Calculated properties

Task: estimate the PBEsol on HSE06 geometries result for magnesium replacing hafnium complexed with nitrogen replacing oxygen in monoclinic hafnium dioxide (charge 0, spin 1/2, on the O site with 3 Hf at a mean 2.08 Å, about C1 symmetry, nucleus: Hf with 6 O at 2.04 to 2.27 Å and 1 N at 2.24 Å, 2.24 Å from the atom with the most spin) (remark: the isotropic part lacks core polarization).
Answer: ¹⁷⁷Hf Fermi contact hyperfine interaction -18.6 MHz and ¹⁷⁷Hf anisotropic hyperfine parameter b (A∥ = a + 2b) -0.59 MHz

Q: What does DD-PBE0 on HSE06 geometries give for gallium replacing hafnium complexed with tungsten replacing hafnium in HfZrO4 (hafnium zirconate) (space group Pc, monoclinic) (polar orthorhombic phase, Hf and Zr in alternate (001) planes, charge 0, spin 1/2, about C1 symmetry, nucleus: Hf with 7 O at 2.02 to 2.27 Å, 3.77 Å from the atom with the most spin) (remark: hardly checked against measurements for such a metal; the isotropic part lacks core polarization)?
A: The ¹⁷⁷Hf Fermi contact hyperfine interaction is 3.62 MHz and the ¹⁷⁷Hf anisotropic hyperfine parameter b (A∥ = a + 2b) is 0.36 MHz.